First-principles data

compound, space group, system, method, result, expt.
monoclinic indium tantalum niobium oxide (In2TaNbO8), P2, (010) in-plane biaxial strain of -2.4%, HSE06@PBE, calculated electronic band gap 5.4 eV, -
D022 TaPd3, I4/mmm, -, DFT (r2SCAN), calculated electronic band gap 0.0 eV, -
rhombohedral yttrium titanium antimonide (Y5Ti3Sb8), R-3m, -, DFT (r2SCAN), calculated density 6.094 g/cm^3; average nearest-neighbour interatomic distance 2.930 Å; unit-cell parameter a 8.428 Å; lattice constant c 20.76 Å; mean distance d_avg of the 6 nearest atoms from the Ti site 2.873 Å, -
MgInH5, Immm, -, MS0, median photon energy hν for optical transitions 6.228 eV, -
monoclinic CCoFeSi2Y2, Cm, -, HLE17, density of states within about 0.2 eV of the Fermi energy 0.563 states/eV per atom, -
monoclinic K4CdZnSn2 intermetallic, C2/m, "C2/m ordering, 100% unlike pairs", DFT-PBEsol, cell volume per atom 35 A^3/atom, -
tetragonal indium gallium antimonide (InGaSb2), P4/mmm, "+3% strain along [110], no Poisson relaxation", DFT (r2SCAN), average nearest-neighbour interatomic distance 2.961 Å; smallest first-neighbour distance of antimony 2.961 Å; longest Sb–X distance (X = first-shell neighbor) 3.050 Å, -
cubic LiTiPtGa intermetallic, F-43m, -, HSE12s, strong-absorption onset (α = 10 μm⁻¹) 2.197 eV; reflectance R at λ = 589 nm 50.88 %; optical constant n at 589 nm 5.973; extinction coefficient at 589 nm 0.113; optical constant n at 193 nm 2.215; extinction coefficient at 193 nm 2.709, -
ZrPt2Si2, I4/mmm, -, SevenNet-l3i5 (machine-learned potential), heat of formation -0.9 eV atom⁻¹, -
CrAg2, I4/mmm, -, DFT-PBEsol, magnetic moment 0.0 Bohr magnetons per atom, -
InGaMgO4, R3m, -, hybrid DFT (HSE06), calculated minimum direct energy gap 3.873 eV, -
tetragonal ZrPt4Au4 intermetallic, I4/mmm, -, DFT (r2SCAN), heat of formation -0.4 eV atom⁻¹, -
rhombohedral C3H12GaN, R3m, pressure: 8 GPa, r2SCAN+D4, calculated electronic band gap 5.6 eV, -
t-zirconium dioxide, -, -, vdW-DF, calculated minimum direct energy gap 3.990 eV, "ZrO2 (tetragonal, P42/nmc): smallest direct gap = 5.87 eV (film, nanostructure, 5 nm layers in Al2O3 nanolaminate, Al2O3 absorption subtracted, optical transmission and reflection)"
PbCd2ZnSe4, Cm, "+1.6% biaxial strain in the (010) plane, other dimensions held", B3LYP, calculated electronic band gap 1.2 eV, -
NaAu3ZrTe4, P-42m, "-3.6% biaxial strain in the (100) plane, other dimensions held", r2SCAN+SOC, me* 0.63 mₑ, -